Q: What does PET-OMat-S (machine-learned potential) give for Ni3Fe in R-3m ((0001)-plane biaxial strain: +3%)?
A: The strain energy per atom is 22.12 meV per atom and the mean in-plane stress σ∥ (positive = tensile) is 9.974 GPa.